Computed values

AlInGa4Te3S3 (space group Cm) by DFT (LDA) → energy relative to the composition-weighted average of In2Ga4Te3S3 and Al2Ga4Te3S3 in their Cm forms -15.68 meV atom⁻¹